Calculated properties

When Cs2Sb2OTe3 [P1] is calculated with r²SCAN, the ΔH_f is -0.8 eV/atom.

When KSnS3 [P-1] (-4.5% biaxial strain in the (001) plane, other dimensions held) is calculated with RS-DDH, the calculated band gap is 2.7 eV.

When ordered Ga₀.₄Al₀.₆As [#8] is calculated with vdW-DF3-opt1, the ΔH_f is -0.4 eV/atom.

When YIn2GaN4 [P3m1] is calculated with TPSSh, the calculated lowest direct bandgap is 1.216 eV.

When HSnZr₃ [#221] is calculated with r²SCAN, the ΔH_f is -0.5 eV/atom.

When Hg₃MgS₂Te₂ [#160] (+1% biaxial strain parallel to (0001)) is calculated with r²SCAN, the a-axis lattice constant is 4.446 Å, the c lattice constant is 42.78 Å, the ρ_calc is 6.433 g/cc, the nearest-neighbor distance averaged over all atoms is 2.652 Å, the shortest center-to-vertex distance in the S coordination polyhedron is 2.548 Å and the maximum distance from S to its first-shell neighbors is 2.661 Å.

We ran MACE-MPA-0 (machine-learned potential) on Ca2CdO3 [Immm] and found that its modulus of rigidity (Hill average) is 59.70 GPa, its Young's modulus (Voigt–Reuss–Hill average) is 150.7 GPa, its ν_H is 0.262, its longitudinal sound velocity v_l (polycrystalline) is 6.215 km/s, its transverse sound velocity v_t of the polycrystalline aggregate is 3.528 km/s and its θ_D^el is 485.9 K.

We ran r²SCAN on In₂MgSe₄ [#111] and found that its ΔH_f is -0.9 eV/atom.

When AlGaIn₂S₄ [#121] (at the lattice parameters of In₂AlGaSe₄) is calculated with GGA-PBEsol, the calculated band gap is 0.0 eV.

We ran GGA-PBEsol on NiPt₂Ti [#123] and found that its ΔH_f is -0.8 eV/atom.

We ran HSE12s on Ag₂BaMgO₈V₂ [#147] (+2.25% [11̄00] uniaxial strain, lateral dimensions fixed) and found that its calculated band gap is 4.6 eV.

When Pb₅SSe₂Te₂ [#107] is calculated with GGA-PBEsol, the mean atomic volume is 30 Å^3/atom.

When YHfGe [P4/nmm] is calculated with vdW-DF-cx, the density of electronic states g(E) within roughly 0.2 eV on either side of the Fermi level is 0.803 states/eV per atom.

When ordered Zr₀.₅Hf₀.₅V₂ [#216] (at the lattice parameters of ZrV₄W) is calculated with r²SCAN (remark: doubtful: the average over energy may be far from the value at the Fermi level itself, and can even change the other way), the density of electronic states g(E) within roughly 0.2 eV on either side of the Fermi level is 1.759 states/eV per atom.

When SbScSe₃ [#11] is calculated with rVV10, the mean atomic volume is 27 Å^3/atom.

When Al2PSb [P3m1] (at 2 GPa) is calculated with PBE0, the calculated lowest direct bandgap is 1.626 eV.